| compound | space group | method | remark | density of electronic states g(E) within roughly 0.2 eV on either side of the Fermi level [states/eV per atom] | spin polarisation of the electronic states near the Fermi level [%] | largest single-site spin moment (m$_{max}$) [μ_B] |
|---|---|---|---|---|---|---|
| Cd1 Hg1 Mg1 Mn1 O4 | Cm, monoclinic | HSE | not the ground state | 0.067 | 77.55 | 4.142 |